## gas-phase reaction AsH2(OH) → AsH + H2O
r2SCAN-D4//PBE0-D3(BJ) results
remark: not checked against measurements; the products need a change of spin
single-step enthalpy barrier at 298 K: 205.6 kJ/mol

## amorphous HfO2 surface with an OH density of 6.7 nm⁻², reaction [C4H4N]* + HfCl4 → Cl* + [C4H4N]HfCl3 at a full inhibitor layer of pyrrole (bound by pyrrole + OH* → C4H4N* + H2O; 3.3 per nm²), less one molecule per cell,, supercell area 1.19 nm², p_gas = 10 Pa
transition-state theory on r2SCAN+rVV10 results
remark: not checked against measurements; from a constrained structure, not a true saddle; one patch of a glass that a learned potential made; the products lie above the transition state; with estimated vibrations
Arrhenius activation energy of the surface reaction starting from the adsorbed state at 250 °C: 1.36 eV
log₁₀ of the Arrhenius prefactor for the surface reaction starting from the adsorbed state, in s⁻¹, at 250 °C: 13.1
log10 of the surface reaction rate constant relative to the adsorbed state, k in s⁻¹, T = 250 °C: 0.0
log10 of the fraction of impinging molecules that react at 250 °C: 0.0

## Re on Mo's site beside a vacancy of Te in free-standing monolayer 2H-MoTe2
HSE06 hybrid DFT results
remark: such values missed their lab check
(+/0) thermodynamic transition level above the valence band edge: 0.30 eV
(+/0) thermodynamic transition level below the conduction band edge: 1.27 eV
ε(+1/0) − E_vac: -4.91 eV
(0/−) thermodynamic transition level above the valence band edge: 1.11 eV
(0/−) thermodynamic transition level below the conduction band edge: 0.46 eV
ε(0/-1) − E_vac: -4.11 eV

## amorphous oxide with a metal composition of In:Ga:Zn = 2:1:1, Zn atom (bonded to 4 O; 3.54 Å from the defect) at interstitial H (charge -1; as a hydroxyl; nearest metals Ga at 2.3 Å, Zn at 2.5 Å, In at 2.7 Å, In at 2.8 Å and Zn at 2.8 Å)
LAK on r2SCAN geometries results
remark: such values missed their lab check; a learned potential made the glass; it may ionize in a larger cell; metals trap two of the electrons, and in HSE06 such forms are almost never as stable as charge +1; includes a lasting rearrangement of the glass; the sign means little, as η is near 1
nuclear quadrupole coupling constant C_Q of ⁶⁷Zn: 16.6 MHz